Calculated properties

When the gas-phase dissociative electron attachment e⁻ + HNEtMe → CH3NHCHCH3 + H⁻ (parent molecule: ethylmethylamine) is calculated with B2GP-PLYP-D3(BJ)//ωB97X-D3(BJ) (remark: not checked against measurements), the thermodynamic threshold energy at 0 K is 3.24 eV.

We ran r2SCAN-D4//ωB97X-D3(BJ) on the gas-phase dissociative electron attachment e⁻ + MnO(OH)2 → MnO(OH)⁻ + OH (remark: not checked against measurements; the double hybrid and the other functionals disagree) and found that its thermodynamic threshold energy at 0 K is 1.84 eV.